First-principles data

the sodium neptunium fluoride NaNpF5 (space group C2/c, monoclinic) was studied in r²SCAN, where its VB1–VB2 splitting in the spin channel of the VBM equals 0.00 eV.
Within r2SCAN+U, BaMo(AsO4)2 (space group P-3, trigonal) is found to have a VB1–VB2 splitting in the spin channel of the VBM of 0.03 eV.
Cs3PaU2As6 (space group C2/m) was studied in r2SCAN+rVV10, where its VB1–VB2 splitting in the spin channel of the VBM equals 0.15 eV.
Ru2O2F3 (space group C2/c, monoclinic) was studied in r²SCAN, where its VB1–VB2 splitting in the spin channel of the VBM equals 0.00 eV.
Within r²SCAN, the calcium copper oxide CaCu2O3 (space group Pmmn, orthorhombic) is found to have a VB1–VB2 splitting in the spin channel of the VBM of 0.00 eV.
CrGeMoO6 (space group P42nm) was studied in r2SCAN+U, where its VB1–VB2 splitting in the spin channel of the VBM equals 0.45 eV.
Gd2GeAt2 (space group R-3m, rhombohedral) was studied in r2SCAN+rVV10, where its VB1–VB2 splitting in the spin channel of the VBM equals 0.00 eV.
Within r²SCAN, CuIn2GeO6 (space group P1) is found to have a VB1–VB2 splitting in the spin channel of the VBM of 0.38 eV.
the magnesium aluminum titanium oxide Mg30AlTiO32 (space group P4/mmm, tetragonal) was studied in r2SCAN+U, where its VB1–VB2 splitting in the spin channel of the VBM equals 0.19 eV.
Within r²SCAN, Ca2CuUS5 (space group Cmc21) is found to have a VB1–VB2 splitting in the spin channel of the VBM of 0.00 eV.
the barium europium iodide Ba2EuI6 (space group P-62m, hexagonal) was studied in r2SCAN+rVV10, where its VB1–VB2 splitting in the spin channel of the VBM equals 0.00 eV and its energy separation between the spin-up and spin-down valence-band maxima equals 2.25 eV.
Within r²SCAN, Na4CePu3S8 (space group R-3m) is found to have a VB1–VB2 splitting in the spin channel of the VBM of 0.46 eV and an energy separation between the spin-up and spin-down valence-band maxima of 2.18 eV.
the radium copper neptunium sulfide Ra2Cu2NpS5 (space group C2/m, monoclinic) was studied in r²SCAN, where its VB1–VB2 splitting in the spin channel of the VBM equals 0.02 eV.
Within r2SCAN+U+rVV10, NaCd2MnBr8 (space group P2/m) is found to have a VB1–VB2 splitting in the spin channel of the VBM of 0.00 eV.
Within r2SCAN+rVV10, the yttrium silver neptunium sulfide YAgNpS4 (space group Imma, orthorhombic) is found to have a VB1–VB2 splitting in the spin channel of the VBM of 0.00 eV.
the strontium thulium ruthenium oxide Sr2TmRuO6 (space group P2_1/c, monoclinic) was studied in r²SCAN, where its VB1–VB2 splitting in the spin channel of the VBM equals 0.17 eV.